DFT results

Calculations on Sc4RuAg3 [P4/mmm, tetragonal] with MS0 yield an average DOS within approximately ±0.2 eV of the Fermi level of 0.629 states/eV per atom.
Calculations on ordered Hf0.5Ti0.5B2 [P6/mmm, hexagonal] with DFT (PBEsol) yield an average DOS within approximately ±0.2 eV of the Fermi level of 0.125 states/eV per atom, a Hill-averaged shear modulus GH of 262.2 GPa, an E_Hill of 591.1 GPa, an elastic constant C11 of 648.2 GPa, an elastic constant C12 of 62.24 GPa and an elastic constant C13 of 124.0 GPa.
Calculations on D022 TaNi3 with r²SCAN+SOC yield an average DOS within approximately ±0.2 eV of the Fermi level of 0.368 states/eV per atom and an average Fermi velocity of 4.456 10⁵ m/s.
With r²SCAN+rVV10, we obtain for TiNi6Cd [P4/mmm, tetragonal] an average DOS within approximately ±0.2 eV of the Fermi level of 0.679 states/eV per atom, a spin polarization near the Fermi level of -75.87 % and a largest atomic spin magnetic moment of 0.355 Bohr magnetons.